r2SCAN meta-GGA predicts that the (11-2) surface of Sc4ZrAu5 (C2/m) has a work function of 3.7 eV. r2SCAN+rVV10 gives the (201) surface of S4Tm3 (C2/m) a work function of 3.5 eV. r2SCAN meta-GGA predicts that the (213) surface of B2CNi2Pr (I4/mmm) (nonmagnetic calculation) has a work function of 3.4 eV. r2SCAN meta-GGA gives the (110) surface of LiAuZn2 (Fm-3m) a work function of 4.3 eV. r2SCAN meta-GGA gives the (011) surface of B19 IrW a work function of 4.7 eV. r2SCAN meta-GGA predicts that the (001) surface of Zr2NiOsSb2 (P-4m2) (no spin) has a work function of 3.6 eV. r2SCAN meta-GGA gives the (12-38) surface of Ti2WRe5 (R-3m) a work function of 4.2 eV. r2SCAN+D4 predicts that the (102) surface of STe2Zr (P2_1/m) has a work function of 4.6 eV. r2SCAN meta-GGA gives the (01-15) surface of Li2In3Sn3 (R-3m) a work function of 3.8 eV. r2SCAN meta-GGA gives the (011) surface of CaMg2Rh (Pnma) a work function of 2.8 eV. r2SCAN meta-GGA gives the (001) surface of PtGaS (P21/c) a work function of 5.3 eV. DFT (PBEsol) predicts that the (110) surface of Ag5InMg2Nb2 (P4mm) has a work function of 4.3 eV.